DFT results

Within B2GP-PLYP-D3(BJ)//ωB97X-D3(BJ), the gas-phase dissociation IrCp(N2) → IrCp + N2 (remark: not checked against measurements) is found to have a bond dissociation energy at 0 K of 1.64 eV. An H atom (neighbours Ga at 1.59 Å (which has 3 O), Zn at 2.13 Å (4 O), In at 2.21 Å (5 O); nearest O at 2.62 and 2.69 Å) at an O vacancy holding one H (charge -1; as H on metal; the missing O was bonded to 2 In, 1 Ga and 1 Zn; nearest metals Ga at 1.8 Å, Zn at 1.9 Å, In at 2.3 Å, In at 3.5 Å and In at 3.6 Å) in amorphous InGaZnO₄ quenched at 270 K/ps was studied in DFT (r2SCAN) (remark: such values missed their lab check, which had only other elements; a learned potential made the glass; metals trap two of the electrons, and in HSE06 such forms are almost never as stable as charge +1; includes a lasting rearrangement of the glass), where its quadrupole coupling C_Q of ²H equals 0.069 MHz and its field-gradient asymmetry η equals 0.23. Within B2GP-PLYP-D3(BJ)//ωB97X-D3(BJ), gaseous NiCl2(NHMe2)⁺ (quartet, in loosely held pieces, cation of: dichloro(dimethylamine)nickel) (remark: a ground state's spin is unsure) is found to have an electronic energy of the doublet relative to the quartet of 0.13 eV. Within optB88-vdW//r2SCAN+rVV10, bis(ethylcyclopentadienyl)ruthenium adsorbed on a full inhibitor layer of acetylacetone (enol) (bound by Hacac → C5H7O2* + ½ H2; 2.7 per nm²), less one molecule per cell, on bare W(110) surface (1.48 nm² cell) (remark: not checked against measurements) is found to have a molecular adsorption energy (negative if bound) of -1.36 eV. Within PBEsol + transition-state theory with r2SCAN vibrations, Al₃Zr [Pm3̄m, no. 221] (0.2 at.% excess Zr) (remark: the same calculation in r2SCAN missed its lab check on diffusion in compounds; a lower path may exist) is found to have a Arrhenius activation energy at 300 °C of the net-transport (not tracer) diffusivity of Al of 1.43 eV, a log10 of the net-transport (not tracer) diffusivity of Al in cm²/s at 100 °C of -22.3, a log10 of the net-transport (not tracer) diffusivity of Al in cm²/s at 300 °C of -15.5 and a log10 of the net-transport (not tracer) diffusivity of Al in cm²/s at 400 °C of -13.7. Within RPBE at r2SCAN's lattice, interstitial Si in 4H-SiC [P63mc] (4H polytype, charge +2, C3v symmetry, atom: the defect's Si, with 3 C and 6 Si as neighbours) is found to have a single-atom (Einstein) wavenumber (stiffest axis, with all other atoms held) of 525 cm-1. gaseous GaMe3(NH3) (name: amminetrimethylgallium) was studied in ωB97M-V without VV10//ωB97X-D3(BJ) (remark: not checked against measurements), where its mean static electronic polarizability equals 12.3 Å³. Within r2SCAN (VASP), substitutional Bi on the P site at the (111) intrinsic stacking fault in GaP [F4̄3m, no. 216] (charge 0) (remark: not checked against measurements) is found to have a segregation energy (on the site nearest the fault plane, negative if bound) of -0.055 eV. A surface Ir atom (bonded to 9 Ir, and to N of the adsorbate; 1.2 Å below the adsorbate-free surface's top heavy atom) beside intact adsorbed NH3 on Ir(111)-(2×2) with 0.25 ML of O in fcc sites (coverage 0.98 per nm²) was studied in r2SCAN on r2SCAN+rVV10 geometries, where its Bader charge of Ir (ground state) equals 0.12 e and its Bader charge of Ir (with the core hole, counting its charge) equals -0.04 e. Within r2SCAN+rVV10, SiMe3(NHSiMe3) adsorbed on bare Mo(110) (coverage 0.89 per nm², intact) is found to have a shortest bond from adsorbate C to surface Mo of 2.63 Å, a shortest bond from adsorbate N to surface Mo of 2.62 Å, a largest change in Si-N bond length on adsorption of 0.058 Å, a largest change in C-H bond length on adsorption of 0.026 Å and a largest change in N-H bond length on adsorption of 0.019 Å. Fe at the In position (Fe_In) in zinc-blende InAs (neutral, 5 unpaired electrons, 1e20 defects/cm³) was studied in r2SCAN + T-matrix and Boltzmann transport (remark: this method missed its lab check; leaves out scattering by the defect's spin or reorientation; the host's gap nearly or wholly closes in this functional), where its reduction of the lattice thermal conductivity at 300 K equals 22 % and its added thermal resistivity at 300 K equals 12 m K/kW. Within DFT (r2SCAN), an O atom (neighbours Ga at 1.85 Å (which has 5 O), Ga at 1.90 Å (4 O), Ga at 1.93 Å (3 O); 3.27 Å from the defect) at an O vacancy (charge +1; the missing O was bonded to 3 Ga; nearest metals Ga at 1.7 Å, Ga at 2.4 Å, Zn at 3.3 Å, Zn at 3.4 Å and Ga at 3.5 Å) in amorphous GaZnO_x (Ga/Zn = 2/1) (remark: a learned potential made the glass; this form is never the stable one in HSE06) is found to have a net s spin on the atom (in its PAW sphere) of 0.007 electrons and a net p spin on the atom (in its PAW sphere) of 0.052 electrons. An isolated 2.32 nm thick (110) slab of RhAl [Pm3̄m, no. 221] (11 atomic layers, 300 K, current along [1-10]) was studied in RPBE on rescaled r2SCAN geometries (remark: not checked against measurements), where its ballistic conductance per width equals 10.7 G₀/nm, its ballistic conductance per cross-sectional area equals 0.354 ×10¹⁵ S/m², its ratio to the bulk's ballistic conductance per area equals 0.843 and its ratio to the bulk's conductivity (at the same constant relaxation time) equals 0.739. Within DFT (r2SCAN), a K interstitial defect paired with B at the Si position (Kᵢ–B_Si) in low quartz (SiO₂) (charge 0, C1 symmetry, local vibrational mode: the highest of 2, in a phonon gap) (remark: the structure may be metastable in r2SCAN) is found to have a share of the mode's kinetic energy (on an O 1.51 Å from the defect's B, the higher in share of 2 such) of 0.04, a share of the mode's kinetic energy (on an O 1.51 Å from the defect's B, the lower in share of 2 such) of 0.03 and an angle of the motion from the c axis (for the defect's B) of 36 degrees. Within r2SCAN+rVV10//rev-vdW-DF2, CCHC adsorbed on Rh(211) already carrying 19.7 O adatoms per square nanometre (1.07 nm² cell) (remark: the same calculation in rev-vdW-DF2 missed its lab check on clean surfaces; the surface itself rearranges; the energy of spin polarization is rev-vdW-DF2's; the layer rearranges into a higher form than its reference, and a lower one may exist; may include a further rebuilding of the surface; the slab's lower magnetic state isn't used) is found to have a formation energy (against CH4(g) and H2(g)) of 5.88 eV and a change in adsorption energy from the clean surface (positive if weaker) of 2.30 eV. atomic nitrogen adsorbate on unpassivated GaAs(110) (coverage 0.74 per nm²) was studied in r2SCAN+rVV10 (remark: a bond of the surface opens), where its shortest bond from adsorbate N to surface Ga equals 1.89 Å and its shortest bond from adsorbate N to surface As equals 1.84 Å. Within HISS, Sb at the Al position (Sb_Al) in α-Al₂O₃ [R3̄c, no. 167] (net spin 1 μB at charge +1 and 0 μB at charge 0) (remark: one charge is never the lowest (negative U); such values missed their lab check) is found to have an emission width at 0 K (electron capture at charge +1) of 0.80 eV and an emission width at 0 K (hole capture at charge 0) of 0.72 eV. The reaction Si-N + NH3 → Si-NH2 + H-N of one molecule with one Si-N bond in amorphous SiOCN with 11 at.% H (Si₄₀O₄₀N₁₈C₁₀H₁₄ model) (mean over 3 typical bonds) was studied in r2SCAN on r2SCAN+rVV10 geometries (remark: barely checked against measurements; the glass is a bond-switching model; probably about 0.2 eV too low, to judge by coupled cluster on molecules; at some sites the attacked bond doesn't fully break; at some sites a higher saddle may lie on the way), where its transition-state energy (relative to the free gas and the empty glass) equals 3.05 eV. Within HISS, interstitial hydrogen near the interface between amorphous Al₂O₃ and the underlying amorphous InGa₃Zn₂O₈ (4.0 Å into the amorphous InGa3Zn2O8 from interface 1, bonded to 1 O at charge +1, bonded to 1 Ga + 1 Zn at charge -1) (remark: one site in one model; one charge is only metastable; the glass itself may hold the carrier; includes a wider rearrangement of the stack; the same calculation in HSE06 missed its lab check) is found to have a transition level above valence band of amorphous InGa3Zn2O8 (+1/-1) of 4.07 eV. Within transition-state theory on ωB97M-V//r2SCAN+rVV10, tetrakis(dimethylamido)hafnium adsorbed on a full inhibitor layer of methanesulfonic acid (bound by MeSO3H + OH* → CH3SO3* + H2O; 4.2 per nm²), less one molecule per cell, on amorphous HfO₂ with 6.7 OH per 100 Å² of surface (1.19 nm² cell) (remark: not checked against measurements; one patch of a glass that a learned potential made; the reference layer relaxed to a lower form; with estimated vibrations) is found to have a Arrhenius activation energy of molecular desorption (250 °C) of 0.89 eV, a log10 of the rate constant of molecular desorption in s⁻¹ (150 °C) of 8.4, a log10 of the rate constant of molecular desorption in s⁻¹ (250 °C) of 10.5 and a log10 of the rate constant of molecular desorption in s⁻¹ (350 °C) of 11.9. rutile-structured TiO₂ with 2 aluminum substituted for titanium and 1 missing oxygen atom per 16 formula units (lowest arrangement found, (100) film at -1% biaxial strain, space group Cm, the ideal rutile cell's axes) was studied in DFT (PBEsol) (remark: not checked against measurements; the rutile cell can't hold a distortion that may lower it), where its lattice constant a equals 4.634 Å, its lattice constant b equals 4.534 Å, its lattice constant c equals 2.904 Å, its volume per formula unit equals 30.50 Å³ and its largest deviation of a cell angle from 90° equals 1.1 degrees. Within ωB97M-V without VV10//ωB97X-D3(BJ), gaseous RuCl3 (name: ruthenium trichloride) (remark: not checked against measurements) is found to have a mean static electronic polarizability of 12.8 Å³. A Ga atom (bonded to 5 O; to 4 O without the defect; 3.48 Å from the defect) at interstitial H (charge -1; as H on metal; nearest metals Ga at 1.6 Å, Ga at 2.2 Å, Ga at 3.2 Å, Ga at 3.3 Å and In at 3.4 Å) in amorphous phase of In-Ga-Zn-O with 1:4:1 cation stoichiometry was studied in LAK on r2SCAN geometries (remark: such values missed their lab check; a learned potential made the glass; usually not the lowest form at this charge; includes a lasting rearrangement of the glass), where its quadrupole coupling C_Q of ⁷¹Ga equals -28.7 MHz. Within rev-vdW-DF2, Nb₃P [P4₂/n, no. 86] is found to have a highest phonon frequency, without LO-TO splitting of 386 cm-1, a zero-point energy of 0.039 eV/atom and a vibrational entropy at 298 K per mole of formula units of 112.6 J/(mol K). An O atom (bonded to 2 In, 1 Ga and 1 Zn; 3.72 Å from the defect) at interstitial H (charge -1; as a hydroxyl; nearest metals Zn at 2.4 Å, In at 2.6 Å, Zn at 2.6 Å, In at 2.7 Å and Zn at 2.9 Å) in amorphous In-Ga-Zn oxide (In:Ga:Zn = 5:1:3) was studied in LAK on r2SCAN geometries (remark: such values missed their lab check; a learned potential made the glass; it may ionize in a larger cell; metals trap two of the electrons, and in HSE06 such forms are almost never as stable as charge +1; includes a lasting rearrangement of the glass), where its quadrupole coupling C_Q of ¹⁷O equals -2.40 MHz. atomic hydrogen adsorbed on ruthenium (0001) with silicon preadsorbed at 11.8 atoms/nm² (1.02 nm² cell) was studied in r2SCAN+rVV10//rev-vdW-DF2 (remark: the same calculation in rev-vdW-DF2 missed its lab check on clean surfaces; the surface itself rearranges; the layer rearranges into a lower form than its reference), where its formation energy (against H2(g)) equals -0.90 eV and its change in adsorption energy from the clean surface (positive if weaker) equals -0.18 eV. Within r2SCAN-D4//ωB97X-D3(BJ), the gas-phase dissociation TiCl3(NEt2) → TiCl2(NEt2) + Cl (remark: not checked against measurements) is found to have a bond dissociation energy at 0 K of 4.43 eV. Substitutional N (N_Si) in diamond cubic Si [Fd3̄m, no. 227] (net spin 0 μB at charge +1 and 1 μB at charge 0) was studied in DD-r2SCAN (remark: such values missed their lab check), where its vertical emission energy if radiative (electron capture at charge +1) equals 0.47 eV and its vertical photoionization energy (hole release from charge +1) equals 0.68 eV. the aqueous Si(OH)₃-NHSi(CH₃)₃ + H₃PO₄ reaction (Si–N cleavage, SiCN cluster model) (3 further explicit waters, etchant at 1 mol/L, associative path) was studied in LC-ωPBE-D3(BJ)/SMD//B3LYP-D4 (remark: this method missed its lab check; the change with temperature is unreliable; ωB97M-V's Si-N barriers are far below those from measured etch rates), where its log10 of the Eyring rate per bond in s⁻¹ (80 °C, 1 mol/L of etchant) equals 8.1 and its log10 of the Eyring rate per bond in s⁻¹ (160 °C, 1 mol/L of etchant) equals 6.8. wurtzite GaN doped with 16.7% Gd on the cation sites ((0001) film at 0% biaxial strain, one quasi-random Ga40Gd8N48 cell, uniform polarization reversal through the layered hexagonal structure) was studied in r2SCAN+rVV10 (remark: not checked against measurements), where its switching barrier equals 459.3 meV per formula unit and its energy of the reversed state relative to the start, with the dopants left in place equals 4.5 meV per formula unit. An In atom (neighbours O at 2.08, 2.08, 2.09, 2.20 and 2.21 Å; nearest metal Zn at 3.02 Å; 4.16 Å from the defect) at an O vacancy (charge +1; the missing O was bonded to 2 Ga and 1 Zn; nearest metals Ga at 1.8 Å, Ga at 1.9 Å, Zn at 2.1 Å, Ga at 3.2 Å and In at 3.5 Å) in amorphous phase of In-Ga-Zn-O with 10:1:1 cation stoichiometry was studied in DFT (r2SCAN) (remark: not checked against measurements; a learned potential made the glass; it may ionize in a larger cell; this method's Ga and In couplings were 30 to 70% too small in two measured radicals; the isotropic part lacks core polarization; this form is never the stable one in HSE06), where its isotropic ¹¹⁵In hyperfine coupling equals 164 MHz, its principal ¹¹⁵In hyperfine value (smallest in size) equals 159 MHz, its principal ¹¹⁵In hyperfine value (middle in size) equals 159 MHz and its principal ¹¹⁵In hyperfine value (largest in size) equals 172 MHz. N at the O position (N_O) in wurtzite BeO [P6₃mc, no. 186] (neutral, 1 unpaired electron) was studied in DFT (r2SCAN), where its on-site force constant of N (softest direction) equals 15.3 eV/Å², its on-site force constant of N (intermediate direction) equals 22.0 eV/Å² and its on-site force constant of N (stiffest direction) equals 22.0 eV/Å².